Crystal  Space group  Method  DOS within ~0.2 eV of E_F [states/eV per atom]
IrPt  Pm-3m  r2SCAN meta-GGA  1.451